| Formula | Symmetry | System | Theory | Remark | Result |
|---|---|---|---|---|---|
| gas-phase silylation CoCp(CO)2 + SiH4 → Co(SiH3)(CO)2 + CpH | - | - | ωB97M-V//ωB97X-D3(BJ) | not checked against measurements; the saddle lies below the separated products | ΔH‡ (298 K, triplet path, vs. separated reactants) 166.8 kJ mol⁻¹ |
| Ru | #194 | [0001] step on the (10$\bar{1}$0) surface, unreconstructed, terrace ending in a close pair of planes, one layer high, from the vicinal (3-1-20) surface with terraces 6.7 Å wide, lowest-energy edge termination in PBEsol, whose least coordinated atom is Ru with 7 neighbours | RPBE on rescaled PBEsol geometries | such dipoles came out smaller than the few measured ones | step-edge dipole p$_{step}$ per unit cell along the step (positive if the work function drops) 0.231 D |